First-principles data

At the GGA-PBEsol level, orthorhombic AuAg$_3$La in Imm2, no. 44 shows a heat of formation of -0.29 eV/atom.